Compound & Space group & Method & Result \\
\hline
Ca2 La1 O6 Ru1 & No. 7 & Boltzmann equation in the hybrid HSE06 & wave-like tunneling fraction of κ$_{L}$ at 300 K from the Boltzmann transport equation with HSE06 21.65 %; mean phonon Γ/ω (HSE06, 300 K) 3.3 % \\
O4 W1 Zn1 & No. 13 & TASK & calculated difference between the minimum direct gap and the fundamental gap with the TASK functional 0.06 eV \\